MoTeO6 (space group R-3), interstitial O
functional: r²SCAN with HSE06 band edges
zero phonon line (hole capture at charge +1): 1.46 eV
relaxation energy (hole capture at charge +1): 1.26 eV